First-principles data

chlorine interstitial defect in amorphous In-Ga-Zn oxide of metal composition In:Ga:Zn = 2:1:2, Fermi level at the conduction band minimum, against ½Cl2
functional: HSE06 (relaxed in HSE06)
remark: a learned potential made the glass; not checked against measurements
standard deviation of the formation energy over sites, charge state -1: 0.45 eV

Cl on O's site in amorphous In-Ga-Zn oxide (In:Ga:Zn = 3:2:1), Fermi level at the conduction band minimum, against ½Cl2 and ½O2
functional: DD-PBE0
remark: a learned potential made the glass; not checked against measurements
standard deviation of the formation energy over sites, charge state +1: 0.65 eV